Simulation summary

According to DFT-HSE06, a Si dangling bond (backed by two Si and one Ge, a centre of the Pb family) with added F near the interface of SiO2 on Si0.75Ge0.25(001) strained to Si (0.9 Å into the Si0.75Ge0.25 from interface 1) (remark: one site in one model; the site was built around H, so may be tight; a lower structure may be missing; not checked against measurements) has a fluorine binding energy relative to the interstitial 8.4 Å inside Si0.75Ge0.25, with the Fermi level at the valence band maximum of Si0.75Ge0.25 (positive if bound) of 2.60 eV, an energy gained by moving F from an interstitial site 8.4 Å into Si0.75Ge0.25 to the bound site, EF at the gap centre of Si0.75Ge0.25 of 3.06 eV and a binding energy of F (positive for bound) referenced to the F interstitial 8.4 Å deep in Si0.75Ge0.25, EF at the conduction-band minimum of Si0.75Ge0.25 of 2.47 eV.